{"compound": "MgZnO2 (Pmc21) with Ce on 6.25% of the Zn sites (1.3×10²¹ cm⁻³)", "system": "ordered alloy, periodic array of neutral dopants, at the undoped r2SCAN lattice, site symmetry m", "method": "DFT (r2SCAN)", "remark": "not checked against measurements", "mean nearest-neighbor distance of Ce [Å]": 2.236, "shortest nearest-neighbor distance of Ce [Å]": 2.223, "longest nearest-neighbor distance of Ce [Å]": 2.274, "displacement of Ce from the lattice site [Å]": 0.09, "magnetic moment per dopant [μB]": 1.01, "mean nearest-neighbor distance of the replaced atom in the undoped host [Å]": 1.982}